KCa₇Si₃O₁₂F₃ (space group P31c, no. 159) by r2SCAN → shortest Si–O bond length 1.63 Å, shortest Ca–F bond length 2.29 Å, shortest Ca–O bond length 2.29 Å, shortest K–F bond length 2.65 Å
SrAs2 (space group Pnma) by r2SCAN+rVV10 → DOS(EF) 0.11 per eV per atom